Calculations on Y-doped monoclinic HfO$_{2}$ (P21/c) with Y on 6.25% of cation sites and charge-compensating vacancies on 1.56% of O sites (stress-free, one quasi-random Hf30Y2O63 cell) with r2SCAN (remark: not checked against measurements) yield an energy relative to the polar Pca21 phase of -50.0 meV per formula unit.
With r2SCAN, we obtain for (In,Ta)-codoped HfO$_{2}$ in the non-polar Pbcn phase, with In on 3.12% and Ta on 3.12% of cation sites (stress-free, one quasi-random Hf30InTaO64 cell) (remark: not checked against measurements) an energy relative to the polar Pca21 phase of 10.2 meV per formula unit.
Calculations on 6.25 cat.% Al + 6.25 cat.% Sc co-doped tetragonal ZrO$_{2}$ (P42/nmc) with compensating O vacancies on 3.12% of O sites (stress-free, one quasi-random Zr28Al2Sc2O62 cell) with HSE06 on r2SCAN+rVV10 geometries (remark: the same calculation in r2SCAN+rVV10 missed its lab check; a more distorted form of the stress-free polar phase is lower; the tetragonal cell is distorted, and is tetragonal only on average) yield an energy relative to the polar Pca21 phase of -38.6 meV per formula unit.
Calculations on antipolar orthorhombic (Pbca) Hf0.5Zr0.5O2 with La on 3.12% of the cation sites, Al on 3.12% of the cation sites and compensating vacancies on 1.56% of the O sites (stress-free, one quasi-random Hf15Zr15LaAlO63 cell) with HSE06 on r2SCAN+rVV10 geometries (remark: not checked against measurements) yield an energy relative to the polar Pca21 phase of -12.2 meV per formula unit.
Calculations on monoclinic (P21/c) ZrO2 with Pb on 9.38% of the cation sites and compensating vacancies on 4.69% of the O sites (stress-free, one quasi-random Zr29Pb3O61 cell) with r2SCAN+rVV10 (remark: not checked against measurements) yield an energy relative to the polar Pca21 phase of -0.3 meV per formula unit.
With HSE06 on r2SCAN+rVV10 geometries, we obtain for monoclinic (P21/c) ZrO2 with La on 12.5% of the cation sites and Nb on 12.5% of the cation sites (stress-free, one quasi-random Zr24La4Nb4O64 cell) (remark: not checked against measurements; the polar phase is strongly distorted) an energy relative to the polar Pca21 phase of 9.9 meV per formula unit.
Calculations on Sn:Hf$_{0.5}$Zr$_{0.5}$O$_{2}$ in the non-polar Pbcn phase, 6.25% Sn on cation sites (stress-free, one quasi-random Hf15Zr15Sn2O64 cell) with r2SCAN (remark: not checked against measurements) yield an energy relative to the polar Pca21 phase of 22.0 meV per formula unit.
Calculations on antipolar orthorhombic (Pbca) ZrO2 with Lu on 12.5% of the cation sites and Ta on 12.5% of the cation sites (stress-free, one quasi-random Zr24Lu4Ta4O64 cell) with LDA (remark: not checked against measurements) yield an energy relative to the polar Pca21 phase of -14.2 meV per formula unit.
Calculations on non-polar orthorhombic (Pbcn) HfO2 with Sn on 6.25% of the cation sites (stress-free, one quasi-random Hf30Sn2O64 cell) with r2SCAN (remark: not checked against measurements) yield an energy relative to the polar Pca21 phase of -2.3 meV per formula unit.
With PBEsol, we obtain for orthorhombic antipolar ZrO$_{2}$ (space group No. 61, Pbca) containing gadolinium on 6.25% and tantalum on 6.25% of its cation sites (stress-free, one quasi-random Zr28Gd2Ta2O64 cell) (remark: not checked against measurements) an energy relative to the polar Pca21 phase of -11.7 meV per formula unit.
Calculations on 3.12 cat.% Y + 3.12 cat.% Gd co-doped tetragonal Hf$_{0.5}$Zr$_{0.5}$O$_{2}$ (P42/nmc) with compensating O vacancies on 1.56% of O sites (stress-free, one quasi-random Hf15Zr15YGdO63 cell) with r2SCAN (remark: the same calculation in r2SCAN+rVV10 missed its lab check) yield an energy relative to the polar Pca21 phase of 25.4 meV per formula unit.
Calculations on the tetragonal (P42/nmc) phase of ZrO$_{2}$ doped with Cd on 3.12% of cation sites, with 1.56% of the O sites vacant for charge compensation (stress-free, one quasi-random Zr31CdO63 cell) with LDA (remark: the same calculation in r2SCAN+rVV10 missed its lab check) yield an energy relative to the polar Pca21 phase of 0.5 meV per formula unit.
Calculations on Te:HfO$_{2}$ in the non-polar Pbcn phase, 3.12% Te on cation sites (stress-free, one quasi-random Hf31TeO64 cell) with LDA (remark: not checked against measurements) yield an energy relative to the polar Pca21 phase of 123.0 meV per formula unit.
With HSE06 on r2SCAN+rVV10 geometries, we obtain for tetragonal ZrO$_{2}$ (P42/nmc) with Ge on 6.25% of cation sites in a layer-by-layer filling of adjacent cation planes normal to the polar phase's c axis (stress-free, Zr30Ge2O64 cell) (remark: the same calculation in r2SCAN+rVV10 missed its lab check) an energy relative to the polar Pca21 phase of -19.3 meV per formula unit.
Calculations on antipolar orthorhombic (Pbca) ZrO2 with Ba on 3.12% of the cation sites and compensating vacancies on 1.56% of the O sites (stress-free, one quasi-random Zr31BaO63 cell) with HSE06 on r2SCAN+rVV10 geometries (remark: not checked against measurements) yield an energy relative to the polar Pca21 phase of -9.1 meV per formula unit.
With PBEsol, we obtain for Er-doped monoclinic ZrO$_{2}$ (P21/c) with Er on 12.5% of cation sites and charge-compensating vacancies on 3.12% of O sites (stress-free, one quasi-random Zr28Er4O62 cell) (remark: not checked against measurements; a more distorted form of the stress-free polar phase is lower) an energy relative to the polar Pca21 phase of -44.2 meV per formula unit.